Calculated properties

With rev-vdW-DF2, we obtain for surface-bound Co(CH3N(CH2)CH2CH2N(CH3)CH3)Cl2 on CoAl(110) with mixed aluminum–cobalt termination a net Bader charge on the adsorbate of -1.19 e, a work function change on adsorption (one adsorbate per 1.6 nm²) of -1.34 eV and a highest harmonic wavenumber of the adsorbate of 3058 cm-1.
Calculations on NMe3 adsorbed on Si(100)-(2×1), with one OH and one H on each dimer, and every OH on the same side of the row (molecularly adsorbed at 0.85 per nm²) with r2SCAN+rVV10 yield a net Bader charge on the adsorbate of 0.09 e and a vacuum level shift on adsorption of -0.46 eV.
Calculations on Mo(CH2CHCH2)Cp adsorbed on Mo(110) with rev-vdW-DF2 yield a net Bader charge on the adsorbate of -1.06 e, a work function change on adsorption (one adsorbate per 1.12 nm²) of -1.07 eV and a highest harmonic wavenumber of the adsorbate of 3141 cm-1.
Calculations on CH on the Si-terminated (111) surface of C54-phase TiSi2 with rev-vdW-DF2 yield a net Bader charge on the adsorbate of -1.78 e, a work function change on adsorption (one adsorbate per 1.36 nm²) of -0.07 eV and a highest harmonic wavenumber of the adsorbate of 2965 cm-1.
With r2SCAN+rVV10, we obtain for benzotriazole adsorbed on 4H-SiC(0001), with one OH on each top Si atom (molecularly adsorbed at 1.02 per nm²) (remark: an idealized termination) a net Bader charge on the adsorbate of 0.02 e and a vacuum level shift on adsorption of 0.00 eV.
Calculations on Ir* on Ir(111) in the presence of 16.5 preadsorbed Si* per nm² (simulation cell of 1.03 nm² in the surface plane) with rev-vdW-DF2 (remark: the surface itself rearranges; the layer has a lower arrangement that the search missed; the layer is metastable) yield a net Bader charge on the adsorbate of -1.61 e, a work function change on adsorption of 0.14 eV and a highest harmonic wavenumber of the adsorbate of 144 cm-1.
With rev-vdW-DF2, we obtain for Ir(C2H4)Cp adsorbed on Al/Ir-terminated IrAl(110) a net Bader charge on the adsorbate of -1.13 e, a work function change on adsorption (one adsorbate per 1.02 nm²) of -0.99 eV and a highest harmonic wavenumber of the adsorbate of 3098 cm-1.
With rev-vdW-DF2, we obtain for atomic N adsorbed on Ni-terminated δ-Ni2Si(100) (axes b < a < c) a net Bader charge on the adsorbate of -1.41 e, a work function change on adsorption (one adsorbate per 1.05 nm²) of 0.10 eV and a highest harmonic wavenumber of the adsorbate of 558 cm-1.